Calculated properties

crystal & space group & case & method & paramagnetic Curie temperature θ$_{p}$ by energy-mapping analysis with HSE06 [K] \\
\hline
ScTiRuO6 & P312 & transition: Néel & HSE06 fit to orders & -84 \\
Ba6Ni3Sc2IrO18 & R-3m & transition: Néel & HSE06 fit to orders & -118 \\
MnLiP & R$\bar{3}$m & transition: Néel & HSE06 fit to orders & -2092 \\
WCrO$_{4}$ & I4$_{1}$md & transition: Curie & HSE06 fit to orders & 100 \\
Na3FeSc2Ir2O9 & P-6m2 & transition: Néel & HSE06 fit to orders & -1447 \\
Ga$_{2}$In$_{2}$FeO$_{6}$N & P6$_{3}$mc & transition: Néel & HSE06 fit to orders & -1994 \\
V$_{2}$Fe$_{4}$CdO$_{12}$ & R3m & transition: Curie & HSE06 fit to orders & -1211 \\
MnMo2O4 & Fd-3m & transition: Néel & HSE06 fit to orders & -1040 \\